RPBE//rev-vdW-DF2 run on CHCHCHC adsorbed on Al/Ni-terminated NiAl(110) (remark: the same calculation in rev-vdW-DF2 missed its lab check) finished: formation energy with CH₄(g) and H₂(g) as reference states = 6.59 eV
DD-PBE0 run on an interstitial O2 molecule in amorphous In-Ga oxide (In:Ga = 2:1), mean over sites beside voids, Fermi level at the conduction band minimum, against O2 gas (remark: a learned potential made the glass; not checked against measurements, and a related check on crystals missed; without dispersion) finished: formation energy in charge state 0 = 1.56 eV, formation energy in charge state -1 = 0.35 eV, formation energy in charge state -2 = -0.36 eV